DFT results

Formula; Space group; System; Functional; Remark; Result
Sn4GeSi9; Cm, No. 8; neutral O interstitial (O_i), 42-atom cell; LDA; doubtful: a reported test of magnetic order or of stability may not show what is said of it; density of states within about 0.4 eV of the Fermi level 0.131 states/eV per atom
Co3Pd2; P3m1; -; PBEsol+DMFT; -; "largest lasting moment of a d shell in the paramagnet 1.684 μB; largest instantaneous moment of a d shell 1.917 μB"